Computed values

r²SCAN predicts that ZnBe7O8 (P-4m2) has a volume of 7.4 Å3/atom.
r²SCAN predicts that Pd2ThS4 (I4_1/a) has a bulk elastic modulus of 101 GPa.
HSE gives Be2MoO4 (Pnma) a calculated band gap of 2.10 eV.
r²SCAN predicts that Gd2W2O9 (P2_1/c) has an E_form of -2.98 eV atom⁻¹. As measured, Gd2W2O9 (P21/c) has a formation enthalpy of -3795 kJ/mol (298 K).
AMSET without the carriers' screening of phonons (r2SCAN's bands fitted to HSE06's, with spin-orbit coupling) predicts that KBaBi (Pnma) (temperature: 600, bands: hse06, carriers: electrons, doping: 19) has an AMSET thermopower at n = 10¹⁹ cm⁻³ and T = 600 K of -148 uV/K, a (S²σ)_max (n-type, T = 600 K, AMSET) of 2.3 μW/(cm K²), a maximum n-type power factor along the best axis at 600 K (AMSET) of 3.2 μW/(cm K²), an AMSET n-type PF_best/PF_worst at 600 K and the optimal doping for the best axis of 3.5 and a maximum figure of merit zT under electron doping at 600 K using an assumed lattice thermal conductivity of 0.12.
HSE predicts that RbK2InAs2 (Cmce) has a calculated band gap of 1.11 eV.
r2SCAN+rVV10 gives the Cs2BeGeTe4 (001) surface (Cc) a surface energy per unit area of 0.22 J m-2.
r²SCAN gives InCrTe2 (P-3m1) a bulk elastic modulus of 40 GPa.